Simulation summary

## YMoO3 (R-3), (01-12) surface
r2SCAN+U results
ΔE_H* (anion site): 0.10 eV

## Be3Ni5 (P4/mmm)
r²SCAN results
bulk modulus: 205 GPa

## NS3Y4 (I4/mmm)
r²SCAN results
net magnetic moment μ: 0.00 μB/atom

## GaInS3 (Cmc2_1)
rev-vdW-DF2 results
ΔHf: -0.66 eV atom⁻¹

## As7Cu20O40P (P1)
r2SCAN+U results
shear elastic modulus: 45 GPa
E: 116 GPa

## Ga3Hf3Pd2Pt (P-6)
r²SCAN results
mean atomic volume: 17.1 A^3/atom

## AlTe2Zr6 (P-62m)
PBEsol results
ΔHf: -0.60 eV atom⁻¹

## As7Ge4InRb2(100) slab (Pmn2_1)
r2SCAN+rVV10 results
E_surf: 0.33 J m-2

## CrO4Ta (Cmmm)
HSE06 results
ΔHf: -2.69 eV atom⁻¹

## BMgRu (Fddd)
RPBE results
remark: −2.20 eV on another face
CO adsorption energy (RPBE): -1.81 eV

## Rh3SrZn2(21-32) slab (P6/mmm)
r2SCAN+rVV10 results
E_surf: 1.77 J m-2

## Bi3La4 (I-43d)
r²SCAN results
ΔHf: -1.12 eV atom⁻¹

## Ta4Tc (R-3m)
r²SCAN results
shear elastic modulus: 68 GPa
E: 186 GPa

## Ca3Ga2N4 (C2/c)
a fit to the RPA's screening (on r2SCAN's bands) results
range-separation parameter of the model dielectric function: 1.37 Å⁻¹

## Ba2CaWO6 (Fm-3m)
r²SCAN results
bulk modulus: 125 GPa

## C2TiW (R-3m)
r²SCAN results
net magnetic moment μ: 0.00 μB/atom

## Cu7In8MgTe16(112) slab (I-4)
r²SCAN results
E_surf: 0.37 J m-2

## AlCsTe3 (P2_1/c)
HSE06 results
computed lowest direct bandgap: 2.24 eV
computed band gap including spin-orbit coupling: 2.09 eV

## Mn4NbTi5 (P4/mmm)
r²SCAN results
remark: the magnetic order is undecided
net magnetic moment μ: 0.00 μB/atom

## C3GaNSi3 (Pm)
r2SCANh results
net magnetic moment μ: 0.00 μB/atom

## P2Tc4Y (Cmmm)
r²SCAN results
net magnetic moment μ: 0.00 μB/atom

## B6P(10-11) slab (R-3m)
r2SCAN+rVV10 results
E_surf: 2.86 J m-2

## Pb7Rh3(110) slab (Im-3m)
r²SCAN results
E_surf: 0.55 J m-2

## Cd3Se4TeZn2 (Imm2)
r2SCAN+rVV10 results
bulk modulus: 55 GPa

## Ca7PbPt24O48 (Cmmm)
HSE06 results
computed E_gap: 0.89 eV

## Hf4N5Sc (R-3m), interstitial S
r²SCAN results
remark: with one N atom pushed out of its site, with the framework broken
interstitial sulfur binding energy: -4.80 eV

## Na4Ni5O10 (P-1)
r2SCAN+U+rVV10 results
remark: the magnetic order is undecided
net magnetic moment μ: 0.00 μB/atom

## AlAu11Ca (C2/m)
r²SCAN results
shear elastic modulus: 18 GPa
E: 51 GPa

## C2O6Ti(100) slab (Pa-3)
r²SCAN results
E_surf: 0.69 J m-2

## Ba2NbO4 (I4/mmm)
r²SCAN results
mean atomic volume: 16.1 A^3/atom

## LuYO3 (Pnma)
r2SCAN+rVV10 results
energy separation to the next conduction band at the CBM: 0.65 eV
closest approach in energy of the top valence band to the next lower band around the VBM: 0.01 eV
smallest principal effective mass of holes: 1.25 mₑ
largest principal effective mass of holes: 2.23 mₑ
energy separation between the VBM and the opposite-spin valence band edge: 0.00 eV
separation ΔE between the top valence band and the next lower band at the hole band edge: 0.10 eV

## Mg3NiO4 (Pm-3m)
r2SCAN+U results
remark: without LO-TO splitting
highest-frequency Γ mode without LO–TO splitting: 537 cm^-1